Al₂S₂Te (space group I4₁md) / PBEsol / directional harmonic mean hole mass ⟨1/m_h*⟩⁻¹ 1.705 mₑ
CsSnClI₂ (space group Pmmm), -1% strain applied along the [010] axis / LAK / directional harmonic mean hole mass ⟨1/m_h*⟩⁻¹ 0.400 mₑ
CdHgZn₂S₄ (space group P3m1) / GLLB-SC / directional harmonic mean hole mass ⟨1/m_h*⟩⁻¹ 0.441 mₑ
α-Ga4GeO8 (space group C2/m), +6.75% shear strain between [010] and [001] / PBEsol / directional harmonic mean hole mass ⟨1/m_h*⟩⁻¹ 2.920 mₑ / strain energy 13.02 meV/atom / shear component of the stress tensor 5.584 GPa
BaSrZr₂O₆ (space group Amm2), +0.75% strain applied along the [010] axis / LDA / directional harmonic mean hole mass ⟨1/m_h*⟩⁻¹ 1.244 mₑ
WMoS2Se2 (space group Pm), -0.5% biaxial strain in the (001) plane / GFN1-xTB (tight binding) / directional harmonic mean hole mass ⟨1/m_h*⟩⁻¹ 1.024 mₑ / strain energy 0.557 meV/atom / mean biaxial stress (tension positive) -0.983 GPa
In₂AlGaO₆ (space group Cm) / PBEsol (remark: doubtful) / directional harmonic mean hole mass ⟨1/m_h*⟩⁻¹ 8.751 mₑ
Li3SbS4 (space group I-43m) / AM05 / directional harmonic mean hole mass ⟨1/m_h*⟩⁻¹ 0.693 mₑ